compound & space group & system & method & remark & result \\
\hline
orthorhombic perovskite bismuth indate & Pna2₁ & (100) surface, 6.0 Å thick film & DFT (r2SCAN) & - & ionization potential 6.29 eV \\
HfNbO4 & P-421m & F substituting for O (next to 2 Hf and 1 Nb), 1 in 16 & hybrid DFT (HSE06) & doubtful: the run may have ended in a false, metastable or unconverged electronic or spin state & substitution energy 0.09 eV \\
Y2Pd6Sb3 & P-62m & - & r2SCAN+SOC & - & density of states within about 0.4 eV of the Fermi level 0.414 states/eV per atom \\
Ti₃WCo₂ & P4/mmm & (110) surface, 8.6 Å thick film & hybrid DFT (HSE06) & doubtful: it includes the strain energy of another functional's geometry & surface energy 2.39 J/m² \\
L12 Fe₃Ga & - & W_Fe, site fraction 1/24 & PBEsol+DMFT & - & largest lasting moment of a d shell in the paramagnet 1.939 μB; largest instantaneous moment of a d shell 2.383 μB \\
MgFeF₄ & C2/c & - & hybrid DFT (HSE06) & - & calculated band gap 3.99 eV \\
Ta₂WTeS₅ & Cm & - & PET-MAD-S 1.6 (machine-learned potential) & doubtful: it includes the strain energy of another functional's geometry & formation energy -0.93 eV per atom \\
CsRbAgSb & P2₁/m & neutral V_Ag, 32-atom cell, chemical potentials of the pure elements & DFT (r2SCAN) & doubtful: it includes the strain energy of another functional's geometry & formation energy 1.06 eV \\
ScAg₂GaS₄ & I4̄ & Hg_Ga, site fraction 1/5 & hybrid DFT (HSE06) & - & calculated widest gap near the Fermi level 2.763 eV; calculated gap between filled and empty levels 0.000 eV \\
La₂Ni₃ & Cmce & (110) surface, 6.6 Å thick film & DFT (PBEsol) & - & mean distance to the nearest neighbour 2.455 Å; distance between the film's outermost nuclei 5.601 Å; shortest distance between two atoms 2.293 Å \\
P₂Se₃ (diphosphorus triselenide) & C2/m & - & HSE06+D3 & - & mean distance from P to its 3 nearest neighbours 2.384 Å \\
YRu4Sn6 & I-42m & - & r2SCAN+SOC & doubtful: it includes the strain energy of another functional's geometry & formation energy -0.33 eV per atom \\
TiAgAl₂ & P4mm & (110) surface, 10.5 Å thick film & MS-B86bl & - & calculated band gap 0.00 eV \\
IrCoGe2 & Fm-3m & - & DFT (r2SCAN) & - & density of states within about 0.4 eV of the Fermi level 0.316 states/eV per atom; spin polarisation near the Fermi level 22.10 %; largest spin moment on one atom 1.530 μB \\
Pt₆CuIn & P4/mmm & neutral V_Pt (next to 4 Cu and 8 Pt), 32-atom cell, chemical potentials of the pure elements & hybrid DFT (HSE06) & doubtful: it includes the strain energy of another functional's geometry & formation energy 1.87 eV \\
rutile tungsten(IV) oxide & P4₂/mnm & S_O, 25% S doping & DFT (r2SCAN) & - & lattice constant a 5.195 Å; lattice constant c 2.815 Å; mean distance from the doped site to its 3 nearest neighbours 2.309 Å; change in volume per atom 14.70 % \\
Sr3NiAg & C2/m & - & DFT (PBEsol) & - & bulk modulus 16 GPa \\
LaZr₈ & I4/mmm & (001) surface, 4.5 Å thick film & DFT (PBEsol) & doubtful & density of states within about 0.2 eV of the Fermi level 1.083 states/eV per atom \\
LaSnO & - & (100)-oriented slab, around 10 Å in thickness, indices relative to the ordered structure's axes, outermost La exchanged for Gd & PBEsol+U & doubtful & density of states within about 0.2 eV of the Fermi level 0.222 states/eV per atom \\
PtAu₈Ag₆ & R3̄ & (101̄1) surface, 11.7 Å thick film & r2SCAN+SOC & doubtful: it includes the strain energy of another functional's geometry & surface energy 0.99 J/m² \\
Ti₆BP₂ & P6̄2m & (101̄0) surface, 16.9 Å thick film & DFT (r2SCAN) & - & mean distance to the nearest neighbour 2.446 Å; distance between the film's outermost nuclei 15.55 Å; shortest distance between two atoms 2.301 Å \\
VNbO₄ & C2/c & (010) surface, 10.0 Å thick film & HSE12 & - & net magnetic moment 0.33 μB per atom \\
Na2SrPbCl6 & R3 & neutral Na-on-Sr antisite, 40-atom cell & DFT (r2SCAN) & - & net spin moment of the cell 1 μB; largest spin moment on one atom 0.078 μB \\
LaYIrGa & Amm2 & (010) surface, 4.2 Å film & hybrid DFT (HSE06) & doubtful: it includes the strain energy of another functional's geometry & surface energy 0.81 J/m² \\
Nb₅Mo & P4/mmm & - & vdW-DF-cx & - & density of states within about 0.4 eV of the Fermi level 1.211 states/eV per atom \\
perovskite gadolinium orthochromite & - & (001) surface, 10.5 Å thick film & hybrid DFT (HSE06) & not the ground state & electron affinity 2.49 eV \\
Ta₂Ti & P6₃/mmc & - & DFT (r2SCAN) & - & formation energy 0.15 eV per atom \\
RuIrCu & - & (101)-oriented slab, approximately 10 Å thick, with Ni on the outermost Cu sites & vdW-DF-C09 & - & density of states within about 0.2 eV of the Fermi level 1.089 states/eV per atom \\
CoNiSi & Pnma & (110) surface, 4.4 Å thick film & HSE03 & - & density of states within about 0.2 eV of the Fermi level 0.263 states/eV per atom; spin polarisation near the Fermi level 45.94 %; largest spin moment on one atom 1.890 μB \\
Mo₄GaGeC₂ & P6̄m2 & - & PET-OMAD-S (machine-learned potential) & - & shear modulus (Hill average) 81.28 GPa; Young's modulus (Hill average) 213.8 GPa; elastic constant C11 267.8 GPa; elastic constant C12 132.3 GPa; elastic constant C13 165.7 GPa; elastic constant C33 280.5 GPa \\
MgCd₂Se₃ & P1 & Bi_Se (site 1 of 6), site fraction 1/12 & r2SCAN+D3(BJ) & doubtful: it includes the strain energy of another functional's geometry & substitution energy 3.33 eV \\
Hf₅VRu₄ & P4/mmm & - & DFT (PBEsol) & not the ground state; doubtful & density of states within about 0.2 eV of the Fermi level 0.609 states/eV per atom; shear modulus (Hill average) 95.63 GPa; Young's modulus (Hill average) 246.6 GPa; elastic constant C11 351.9 GPa; elastic constant C12 122.0 GPa; elastic constant C13 118.4 GPa \\